Simulation summary

Zr3TaC2N2 (R-3m)
functional: TPSS
remark: doubtful: it includes the strain energy of another functional's geometry
E_form: -1.40 eV per atom

MgMnRu2 (R-3m), -1.5% biaxial strain in the (0001) plane
functional: PBEsol
lattice strain Δd/d0 of the (0001) planes: 1.068 %

AgCuS (copper silver sulfide) (Ima2)
functional: rev-vdW-DF2
photon energy at which the absorption coefficient reaches 10 μm⁻¹: 1.653 eV
reflectance (589 nm): 38.06 %
RI at 589 nm: 3.777
k (589 nm): 1.254
RI at 193 nm: 1.823
k (193 nm): 1.724

GdOSn (P4/nmm)
functional: PBEsol
a: 3.930 angstrom
c: 7.865 angstrom
theoretical density: 7.981 g cm⁻³
mean NN distance: 2.521 angstrom

MnCo7 (P-6m2)
functional: PBEsol+SOC
remark: doubtful
density of states within about 0.2 eV of the Fermi energy: 0.950 states/eV per atom
largest local magnetic moment (spin contribution): 2.388 Bohr magnetons
max. abs. orbital moment on a single atom: 0.065 Bohr magnetons

Ga4Al2AsSb5 (C2), -1% biaxial strain in the (001) plane
functional: MACE-MPA-0 (machine-learned potential)
E(ε) − E(0): 1.568 meV per atom
half-trace of the in-plane stress tensor (compression negative): -0.883 GPa

HfSe2SnTe2 (C2/m)
functional: MS0
density of states within about 0.2 eV of the Fermi energy: 0.404 states/eV per atom

CuKSe (P4/nmm)
functional: WC
electron effective mass: 0.11 m₀

AlIn6Sb7 (R3m), -1% uniaxial strain along [0001]
functional: PET-OMAD-S (machine-learned potential)
volume per atom: 33.6 Å³ per atom

BiTe (F-43m)
functional: HSE06
remark: doubtful
density of states within about 0.2 eV of the Fermi energy: 0.765 states/eV per atom
mean magnitude of the group velocity on the Fermi surface: 6.656 10⁵ m/s

Nb2NiPt (P2/m), +1.5% biaxial strain in the (001) plane
functional: PBEsol
calculated bandgap: 0.00 eV

MgPdAu6 (I4/mmm), -2.4% biaxial strain in the (001) plane
functional: TPSS
calculated bandgap: 0.00 eV